Calculations on the GaN–Al0.8Si0.2O0.64N0.64 interface with dielectric-dependent PBE0 (remark: a learned potential made the glass) yield a calculated Eg of the dielectric of 5.11 eV.
Calculations on C2/m CoGe(100) on Fm-3m TiN(100), fit 2 with r2SCAN+rVV10 yield a work of separation (WoS) of 1.76 J m⁻², a minimum atom–atom distance between film and substrate of 1.87 angstrom and a V_CPD of 1.90 eV.
With r2SCAN+rVV10 with HSE06 band edges, we obtain for cubic AgCl (100) with a monoclinic NdS2 (100) overlayer (remark: 4f levels left out) a valence band offset ΔEv (positive if lower in AgCl) of 0.641 eV and a conduction band offset ΔEc (positive if lower in AgCl) of -0.702 eV.
Calculations on I-42m Ag2BaGeS4(001) on P42/nmc HfO2(001) with r2SCAN+rVV10 yield a work of separation (WoS) of 0.719 J m⁻², a minimum atom–atom distance between film and substrate of 2.65 angstrom and an interface dipole barrier of -0.505 eV.
With a dielectric-dependent hybrid + SOC, we obtain for a β-In0.5Al0.5GaO3/β-Ga1.5In0.5O3 heterostructure, coherently strained to (010)-oriented β-In0.25Ga1.75O3 a conduction band offset ΔEc (positive if lower in β-In0.5Al0.5GaO3) of -0.380 eV, a calculated band gap of β-In0.5Al0.5GaO3 of 4.69 eV and a calculated band gap of β-Ga1.5In0.5O3 of 4.45 eV.
Calculations on the 4H-SiC–Sc0.6Hf0.4O1.7 interface with r2SCAN with hybrid band edges (remark: a learned potential made the glass) yield a valence band offset ΔEv (positive if lower in Sc0.6Hf0.4O1.7) of 2.20 eV.
With DFT (r2SCAN), we obtain for GaTa2 [I4/mcm] a volume per atom of 16.8 Å³/atom.
With r2SCAN+rVV10 with HSE06 band edges, we obtain for ferroelectric orthorhombic HfO2 (210) with an orthorhombic SnWO4 (010) overlayer a valence band offset ΔEv (positive if lower in HfO2) of 2.17 eV and a conduction band offset ΔEc (positive if lower in HfO2) of -2.09 eV.
With r2SCAN+rVV10, we obtain for cubic NaCl (100) on a cubic GaSb (100) substrate a work of separation (WoS) of 0.218 J m⁻², a minimum atom–atom distance between film and substrate of 2.65 angstrom and an interface dipole barrier of -0.562 eV.
Calculations on trigonal TiTe2 (0001) on a NaCl-type NaI (100) substrate with r2SCAN+rVV10 with HSE06 band edges (remark: this method failed a lab check: a barrier's change between two metals on one substrate) yield a Schottky barrier to the conduction band of 3.25 eV and a Schottky barrier to the valence band of 1.21 eV.
Calculations on hexagonal MoSe2 (0001) with a tetragonal CdSnP2 (101) overlayer with r2SCAN+rVV10 with HSE06 band edges yield a valence band offset ΔEv (positive if lower in MoSe2) of 0.446 eV and a conduction band offset ΔEc (positive if lower in MoSe2) of 0.243 eV.
With DFT (r2SCAN), we obtain for cubic Sn3Y a volume per atom of 25.9 Å³/atom.
Calculations on tetragonal BaTiO3 (100) with a hexagonal ZnS (10-10) overlayer with r2SCAN+rVV10 with HSE06 band edges yield a valence band offset ΔEv (positive if lower in BaTiO3) of -0.533 eV and a conduction band offset ΔEc (positive if lower in BaTiO3) of -0.375 eV.
With r2SCAN+rVV10 with HSE06 band edges, we obtain for I-42d MgGeAs2(110) on Pnma GeS(100) a valence band offset ΔEv (positive if lower in GeS) of -0.152 eV and a conduction band offset ΔEc (positive if lower in GeS) of -0.327 eV.
Calculations on orthorhombic HfGeTe4 (010) on a cubic SiGe (110) substrate with r2SCAN+rVV10 yield a work of separation (WoS) of 0.709 J m⁻², a minimum atom–atom distance between film and substrate of 2.67 angstrom and an interface dipole barrier of -0.630 eV.
Calculations on P4/mmm MnGa(001) on Pm-3m NiAl(110) with r2SCAN+rVV10 yield a work of separation (WoS) of 3.32 J m⁻² and a minimum atom–atom distance between film and substrate of 2.41 angstrom.